When one impact of a neutral 8 eV He atom on adsorbate-free W(100) (perpendicular impact on a slab at 0 K, lateral offsets of 1.19 Å from an uppermost W and 1.11 Å from W lying 1.5 Å below the top, depth positive below the highest host atom) is calculated with r²SCAN molecular dynamics (remark: one trajectory, not a mean), the slab kinetic energy at 24 fs is 0.17 eV, the slab kinetic energy at 33.9 fs is 0.33 eV, the slab kinetic energy at 46.2 fs is 0.36 eV, the slab kinetic energy at 56.7 fs is 0.27 eV, the slab kinetic energy at 63.5 fs is 0.21 eV and the slab kinetic energy at 108.7 fs is 0.15 eV.

When one impact of a neutral 5 eV H atom on adsorbate-free Cu(111) (normal impact, aim point at in-plane distances of 0.71 and 1.90 Å from two outermost-layer Cu atoms, sample at 0 K, depths referenced to the topmost host atom, negative outward) is calculated with r²SCAN molecular dynamics (remark: the total energy wasn't well conserved; one trajectory, not a mean; leaves out the loss to the electrons, which may be larger), the slab kinetic energy at 9.8 fs is 0.14 eV, the slab kinetic energy at 11.7 fs is 0.17 eV, the slab kinetic energy at 13.5 fs is 0.19 eV, the slab kinetic energy at 15.9 fs is 0.26 eV, the slab kinetic energy at 17.9 fs is 0.35 eV and the slab kinetic energy at 19.6 fs is 0.33 eV.

When one impact of a neutral 15 eV Ar atom on bare m-HfO2(-111) surface (incident along the normal, aimed at a point 0.1 Å from the highest Hf atom, on a line that passes 1.69 Å from O at the top and 0.10 Å from Hf 0.9 Å below the top, slab at 0 K, depths below the host's highest atom, negative above it) is calculated with r²SCAN molecular dynamics (remark: one trajectory, not a mean), the slab kinetic energy at 51.3 fs is 6.34 eV, the slab kinetic energy at 62.6 fs is 4.82 eV, the slab kinetic energy at 73.5 fs is 4.28 eV and the slab kinetic energy at 115.1 fs is 2.29 eV.

We ran r²SCAN molecular dynamics on one impact of a neutral 5 eV H atom on rearranged form of amorphous SiO2 with F (projectile launched perpendicular to the surface, aimed to miss fluorine 1.4 Å deep by 0.56 Å and silicon 2.3 Å deep by 0.92 Å, 0 K substrate, depths taken from the highest host atom, negative above it) (remark: one trajectory, not a mean; a learned potential made the glass) and found that its slab kinetic energy at 0.3 fs is 0.00 eV, its slab kinetic energy at 2.3 fs is 0.00 eV, its slab kinetic energy at 4.4 fs is 0.00 eV, its slab kinetic energy at 6.7 fs is 0.03 eV, its slab kinetic energy at 8.6 fs is 0.16 eV and its slab kinetic energy at 10.3 fs is 0.42 eV.